First-principles data

With r2SCAN meta-GGA, we obtain for a Ga atom (with a share of the trapped electrons; neighbours O at 1.84, 1.89 and 1.91 Å; nearest metal In at 2.70 Å; 1.37 Å from the defect) at an O vacancy with one H 3.8 Å away (charge -1; as H on metal; the missing O was bonded to 3 Ga; the metals nearest to the vacant site are Ga at 1.4 Å, In at 2.1 Å, Zn at 2.4 Å, Ga at 3.3 Å and Ga at 3.4 Å) in a-InGaZnO (In:Ga:Zn = 1:3:2) (remark: such values missed their lab check; a learned potential made the glass; metals trap two of the electrons, and in HSE06 such forms are almost never as stable as charge +1) a gallium-71 quadrupolar coupling C_Q of 14.4 MHz and an asymmetry ηQ of the quadrupole coupling tensor of 0.82.

Calculations on the Sc-C pair (Sc_{Si}–Cᵢ) in 4H-SiC (#186) (4H polytype, charge 0, spin 1/2, on the quasi-cubic site of Si, about Cs symmetry, nucleus: C with 1 C at 1.29 Å, 2 Si at 1.86 Å and 1 Sc at 2.34 Å, with the most spin) with HSE06 hybrid DFT yield a ¹³C isotropic hyperfine parameter a_iso of 44.7 MHz, a dipolar ¹³C hyperfine coupling constant T (A∥ = a_iso + 2T) of 30.6 MHz, an integrated spin magnetization in the atom's Voronoi volume of 0.336 electrons, a Ns↑ − Ns↓ in the atom's PAW sphere of 0.011 electrons and a spin-up minus spin-down p occupation in the atom's PAW sphere of 0.160 electrons.

Calculations on the P-vacancy pair (P_{Si}–V_{Zr}) in tetragonal ZrSiO₄ (#141) (in the q = -1 charge state) with r2SCAN meta-GGA (remark: such values missed their lab check) yield an initial-state O 1s ΔBE referenced to the defect-free host (1 atom, distance to defect center 1.4 Å, algebraic minimum over 2 nonequivalent sites at that distance) of -0.43 eV, an initial-state O 1s core-level binding energy shift relative to the pristine crystal for an atom 1.4 Å from the defect center (higher value of 2 inequivalent site types at that distance) of -0.09 eV, an initial-state O 1s ΔBE referenced to the defect-free host (1 atom, distance to defect center 2.5 Å, algebraic minimum over 2 nonequivalent sites at that distance) of -1.66 eV, an initial-state O 1s core-level binding energy shift relative to the pristine crystal for an atom 2.5 Å from the defect center (higher value of 2 inequivalent site types at that distance) of -1.37 eV, an initial-state O 1s core-level shift (CLS) in binding energy vs. pristine bulk, mean over 2 atoms 2.8 Å from the defect centre of 0.34 eV and an initial-state O 1s ΔBE referenced to the defect-free host (1 atom, distance to defect center 2.9 Å, algebraic minimum over 2 nonequivalent sites at that distance) of -1.51 eV.

Calculations on a surface Mo atom (bonded to 10 Mo, and to Si of the adsorbate; level with the adsorbate-free surface's top heavy atom) beside intact adsorbed SiCl2 on pristine Mo(110) (coverage = 0.89/nm2) with r²SCAN ΔSCF on r²SCAN+rVV10 geometries (remark: its lab check passed, but had no case like this; at best metastable, as a reacted form is lower) yield a Mo 3d5/2 BE (vs. EF, one-point calibration to experiment) of 227.62 eV, a Mo 3d5/2 CLS relative to the substrate component of -0.28 eV, an initial-state contribution to the Mo 3d5/2 core-level shift relative to the substrate peak of -0.21 eV and a Mo 3d5/2 core-level shift from the substrate line (final-state part only) of -0.07 eV.

With PBEsol on HSE06 geometries, we obtain for C on O's site next to Mg on Ga's site in beta-Ga2O3 (C2/m) (charge +2, spin 1/2, on the O site with 3 Ga at a mean 1.91 Å and the Ga site with 6 O at a mean 2.00 Å, about C1 symmetry, nucleus: Ga with 3 O at 1.81 to 1.86 Å and 1 C at 2.01 Å, 2.01 Å from the atom with the most spin) (remark: the isotropic part lacks core polarization) an A_iso(⁶⁹Ga) of 91.4 MHz and a ⁶⁹Ga anisotropic hyperfine parameter b (A∥ = a + 2b) of 15.1 MHz.

With r2SCAN meta-GGA, we obtain for Br interstitial migration in zincblende GaP (path: the lowest for long-range travel, charge +1) (remark: not checked against measurements) a diffusion energy barrier of 1.03 eV, a pressure derivative of the migration barrier, dE_m/dP of 4.2 Å3, a strain derivative of the migration barrier for biaxial strain in the (001) plane (tensile positive), minimum over orientations of -82 meV/%, a maximum ∂Em/∂ε_biax over orientations, (001) plane, tensile strain positive of 86 meV/%, a lower limit over orientations of the slope of hopping barrier versus tensile strain, uniaxial loading along [110] of -42 meV/% and a max. dE_m/dε over orientations (uniaxial stress ∥ [110], tensile ε > 0) of 53 meV/%.

Calculations on Ta/Li co-substituted rutile TiO₂ (3 Ta and 1 Li per 16 f.u., each replacing one Ti) (stress-free Cm structure, most stable atomic arrangement found, ideal rutile cell setting (a ≤ b)) with PBEsol on r²SCAN+rVV10 geometries (remark: this method missed its lab check; the rutile cell can't hold a distortion that may lower it) yield an optical relative permittivity parallel to a of 6.71, an electronic dielectric constant ε∞ along b of 6.71 and a high-frequency dielectric constant along c of 7.84.

With PBEsol ΔSCF on r²SCAN+rVV10 geometries, we obtain for a surface O atom (bonded to 2 Hf, and to S of the adsorbate; 0.9 Å below the adsorbate-free surface's top heavy atom) beside adsorbed atomic S on hydroxylated (1̄11) face of monoclinic-phase HfO₂ bearing 2.3 terminal and 2.3 bridging OH groups per square nanometer (coverage = 0.76/nm2) (remark: its lab check passed, but had no case like this; a bond of the surface opens) a BE(O 1s) relative to E_vac of the surface prior to adsorption (single-line experimental calibration) of 536.83 eV and an O 1s CLS relative to the substrate component of 1.48 eV.

With transition-state theory on r²SCAN+rVV10, we obtain for a single W adatom on two layers of pseudomorphic Ru on Cu(111) (remark: not checked against measurements; the adatom is partly embedded, or the surface buckles under it; probably depends on the cell's size; the slab's magnetism may be an artefact; the added element's arrangement is assumed; the prefactor is assumed, and may be tenfold off) a surface-diffusion hop rate per path, lowest-barrier direction, 25 °C of 8600 s⁻¹, a surface-diffusion hop rate per path, lowest-barrier direction, 100 °C of 650000 s⁻¹, a surface-diffusion hop rate per path, lowest-barrier direction, 250 °C of 9.8e+07 s⁻¹ and a surface-diffusion hop rate per path, lowest-barrier direction, 400 °C of 1.7e+09 s⁻¹.

Calculations on Al on Zr's site next to a vacancy of O in monoclinic ZrO2 (P21/c) (charge 0, spin 1/2, on the O site with 3 Zr at a mean 2.09 Å, about C1 symmetry, nucleus: Zr with 7 O at 2.07 to 2.29 Å, 3.4 Å from the atom with the most spin) with HSE06 hybrid DFT (remark: not checked against measurements) yield a ⁹¹Zr quadrupole coupling constant CQ of -26.8 MHz and an asymmetry of the EFG tensor of 0.18.

With r²SCAN on r²SCAN+rVV10 geometries, we obtain for a free-standing rutile (P42/mnm) TiO₂(110) slab with 4 cation layers (2×1 periodicity, each surface with 1 × (3 O swapped for 2 N) per 38 Å² cell) (remark: not checked against measurements) a surface formation energy (mean of both faces, relative to the crystal and free NH3 and H2O at 0 K) of 2.65 J m-2, a substitution energy relative to the bare film per 3 O replaced with 2 N, with NH₃ as reactant and H₂O as product (negative if favourable) of 4.892 eV and an absolute vacuum-level difference between the two surfaces of 0.00 eV.

With rev-vdW-DF2//r²SCAN+rVV10, we obtain for the etch step (*Si)GeBr3 + H(g) → *Si• + GeHBr3(g) (H• breaking the last Ge-Si back bond, from the Ge side) on Si(111), with one H on each top Si atom (1.15 nm² cell) (remark: r2SCAN+rVV10 missed its lab check on barriers; semilocal DFT tends to lower or remove radicals' barriers) an activation barrier from an intermediate of 0.23 eV and an energy of the transition state relative to the isolated reactants of 0.08 eV.

Calculations on a C atom (bonded to 2 H, N and C; one of 4 alike) of intact adsorbed Hf(NEtMe)4 on clean cubic TaN(100) in a distorted geometry (coverage = 0.65/nm2) with r²SCAN on r²SCAN+rVV10 geometries (remark: the thin slab distorts; the surface is metastable, as it has a lower form) yield a Q_Bader of C (ground state) of 0.36 e and an initial-state ΔBE(C 1s) range across like atoms (max − min) of 0.41 eV.

With TASK on r²SCAN+rVV10 geometries, we obtain for a shorted capacitor of polar (Pca21) ZrO2 (001) between Au(111) electrodes (8 cation planes thick, fcc Au strained to fit the film, abrupt single-domain model, polarization counted from cubic fluorite) (remark: the same calculation in HSE06 missed its lab check; an electrode reconstructed) an n-type SBH (polarization away from the interface) of 3.07 eV, an electron Schottky barrier height with polarization pointing toward the interface of 3.26 eV, a hole Schottky barrier height with polarization pointing away from the interface of 2.11 eV and a p-type Schottky barrier with polarisation pointing towards the interface of 1.92 eV.

With PBEsol on HSE06 geometries, we obtain for substitutional Ru (Ru_{C}) in cubic C (#227) (charge +1, spin 1/2, about D2d symmetry, nucleus: Ru with 12 C at 1.82 to 2.58 Å, part of the defect and with the most spin) (remark: not checked against measurements; another electronic state than HSE06's; not a gapped ground state in this method) a ¹⁰¹Ru nuclear quadrupole coupling constant e²qQ/h of 77.4 MHz.

With binary-encounter-Bethe (BEB) theory on G0W0 levels//ωB97X-D3(BJ), we obtain for gaseous InEt2 (name: diethylindium) (remark: not checked against measurements) a total ionisation cross section σ_ion for 50 eV electrons of 17.0 Å², a total ionisation cross section σ_ion for 70 eV electrons of 17.7 Å², a total ionisation cross section σ_ion for 100 eV electrons of 17.0 Å², a total ionisation cross section σ_ion for 200 eV electrons of 13.5 Å², a total ionisation cross section σ_ion for 500 eV electrons of 7.95 Å² and a total ionisation cross section σ_ion for 1000 eV electrons of 4.85 Å².

Calculations on Ir diffusion via vacancies in cubic Al₂Au (#225) (substitutional on the Al site, paired with V_Al) with r2SCAN meta-GGA yield a Bader atomic charge of iridium in the transition-state configuration of -1.54 e, a m_Ir at the TS of 0 Bohr magnetons, a transition-state relaxation volume of -9.9 Å3, a closest Ir-Al contact in the saddle-point configuration of 2.56 Å and a closest Ir-Au contact in the saddle-point configuration of 2.68 Å.

With r²SCAN+rVV10, we obtain for the reaction La(dmae)3* → La vacancy + La(dmae)3(g) (dmae = 2-dimethylaminoethoxide) at a top La atom (originally bonded to 9 F) on LaF₃(0001) slab (surface area of 1.33 nm² per cell) (remark: not checked against measurements; a state may be metastable; crowded by its periodic images) an E_des of the etch product of 6.82 eV.

With DFT (PBEsol), we obtain for tetragonal (P42/nmc) HfO₂ co-doped with 6.25 at.% Ba and 12.5 at.% Ta (cation basis) (relaxed lattice parameters and positions (zero stress), one Hf₂₆Ta₄Ba₂O₆₄ SQS, no configurational averaging) (remark: not checked against measurements; the tetragonal cell is distorted, and is tetragonal only on average) a pseudocubic short-axis length of 5.106 Å, an intermediate axis length of the pseudocubic unit cell of 5.139 Å and a longest pseudocubic axis of 5.199 Å.

Calculations on W_2 on clean GaAs(110) (most stable structure found, including reactions with the surface) with rev-vdW-DF2 (remark: the same calculation in r2SCAN+rVV10 missed its lab check; may include a change of the surface itself; an atom lies within the surface; it reacts with the surface, and a lower structure may well be missing) yield an energy per atom to break the cluster up completely into isolated adatoms on the surface of 0.62 eV.

With rev-vdW-DF2, we obtain for the reaction H2* → 2 H* on Al/Sc-terminated Al3Sc(111) precovered with 16.4 Al per nm² (in-plane cell area 1.16 nm²) a H–H distance at the transition state (breaking bond) of 1.13 Å, a ν_imag of the transition state (magnitude, slab frozen) of 1199 cm^-1 and a ΔE_ZPE‡ for the forward reaction of -0.05 eV.

With LAK ΔSCF on r²SCAN geometries, we obtain for an In atom (neighbours O at 2.07, 2.11, 2.18 and 2.21 Å; H at 1.98 Å; nearest metal In at 3.26 Å; 1.98 Å from the defect) at an O vacancy holding one H (charge -1; as H on metal; the missing O was bonded to 4 In; nearest metals In at 1.8 Å, In at 2.1 Å, In at 2.5 Å, In at 2.5 Å and Ga at 3.4 Å) in a-InGaZnO (In:Ga:Zn = 4:1:1) (remark: not checked against measurements; a learned potential made the glass; it may ionize in a larger cell; metals trap two of the electrons, and in HSE06 such forms are almost never as stable as charge +1; without the cell's charged background, about 0.2 eV higher per unit of positive charge) an In 3d core-level binding energy shift relative to the In average in the defect-free film of 0.23 eV.

With HSE06 on r²SCAN+rVV10 geometries, we obtain for a bilayer of SnSSe (Se-Sn-S from the bottom) on PtSe2 in AbC AcB stacking (sites lettered from the bottom, anions in capitals, strained to a common lattice) (remark: not checked against measurements) a calculated Eg of 1.09 eV.

With r²SCAN+rVV10 on rescaled rev-vdW-DF2 geometries, we obtain for atomic N on the Si/Ti-terminated C54-TiSi2(131) surface (a < b < c setting, N coverage 1.4 nm⁻², lowest-energy site) (remark: the same calculation in rev-vdW-DF2 missed its lab check on pure metals) a reaction energy ΔE of NH₃(g) → N(ads) + 3/2 H₂(g) (ΔE < 0 exothermic) of -0.74 eV.

With HSE06 hybrid DFT, we obtain for O interstitial close to the Si(001)/HfO₂ interface (0.7 Å into the Si from interface 1, the upper (001) face of Si against HfO2, bonded to 2 Si at charge 0, bonded to 1 Hf + 2 Si at charge -2) (remark: one site in one model; one charge is only metastable; not converged with the cell's size; this method missed its lab check; includes rebonding) a mass-weighted structural difference between the equilibrium geometries in charge states 0 and -1 of 16.1 amu^½ Å.

With r²SCAN-D4//ωB97X-D3(BJ), we obtain for the gas-phase formation of TaCl₂F₃ and HF from TaClF₄ and HCl by protonolysis (remark: the same calculation in ωB97M-V missed its lab check on activation energies; the saddle lies below the separated products) a ΔH‡ (298 K, singlet path, vs. separated reactants) of 6.1 kJ/mol.

Calculations on a W vacancy near the interface of a-HfO₂ on single-layer WS₂ (distance 3.1 Å from interface 2 into the WS₂ monolayer, site bonded to 6 S atoms) with HSE06+D3(BJ) (remark: one site in one model; the carrier is trapped on other atoms nearby; not converged with the cell's size; this method missed its lab check; includes rebonding) yield a mass-weighted structural difference between the equilibrium geometries in charge states +1 and -1 of 12.9 amu^½ Å.

With rev-vdW-DF2 on r²SCAN+rVV10 geometries, we obtain for the reaction Si-O + NH3 → Si-NH2 + H-O of one molecule with one Si-O bond in amorphous SiO2 of low density (at one 1.63 Å bond picked as typical, with the attacked Si bonded to 4 O, and the leaving O to 2 Si at an angle of 136° to the bond) (remark: not checked against measurements; the glass is a bond-switching model) an energy of the pre-reaction complex relative to the gas-phase molecule and the bare glass of 0.05 eV.

With transition-state theory with Eckart tunneling on ωB97M-V//ωB97X-D3(BJ), we obtain for the Al(CH₃CH)(C₂H₅)₂ + HF abstraction channel of the gas-phase F + Al(C₂H₅)₃ reaction (remark: in ωB97M-V at 300 °C it's limited by collisions, so only an upper bound; overstated, as the saddle lies below the reactants; the pair may be trapped as a complex) a log10 of the fraction of collisions leading to reaction at 100 °C (high-pressure limit) of 0.0, a log10 of the fraction of collisions leading to reaction at 200 °C (high-pressure limit) of 0.0, a log10 of the fraction of collisions leading to reaction at 300 °C (high-pressure limit) of 0.0 and a log10 of the fraction of collisions leading to reaction at 400 °C (high-pressure limit) of 0.0.

Calculations on an ordered alloy with Al substituting for 1 of 16 Ge atoms in Ge (#227) (charge-neutral Ge₁₅Al cell with F4̄3m symmetry, under [111] uniaxial tensile stress, remaining stresses zero) with DFT (PBEsol) yield a Cauchy stress at 1% tensile strain of 1.04 GPa, a Cauchy stress at 2.5% tensile strain of 2.70 GPa, a Cauchy stress at 5% tensile strain of 5.48 GPa, a Cauchy stress at 7.5% tensile strain of 7.79 GPa, a Cauchy stress at 10% tensile strain of 9.92 GPa and a Cauchy stress at 12.5% tensile strain of 11.7 GPa.

With PW6B95-D3(BJ)//ωB97X-D3(BJ), we obtain for the product complex of the gas-phase protolysis MoO2(acac)2 + HCl → MoO2(acac)Cl + Hacac (singlet; Hacac: acetylacetone (enol), acac: acetylacetonate) (remark: not checked against measurements) an enthalpy change from the free reactants at 298 K of -47.0 kJ/mol.

With r2SCAN meta-GGA, we obtain for hexagonal TaSi₂ (#180) (C40-type structure, fully relaxed shear deformation in the (112̄0)[0001] system) a strain normal to the shear plane at 1.4% shear strain of 0.0 %, a strain normal to the shear plane at 3.5% shear strain of 0.1 %, a strain normal to the shear plane at 7% shear strain of 0.2 %, a strain normal to the shear plane at 10.5% shear strain of 0.4 %, a strain normal to the shear plane at 14% shear strain of 0.8 % and a strain normal to the shear plane at 17.5% shear strain of 1.2 %.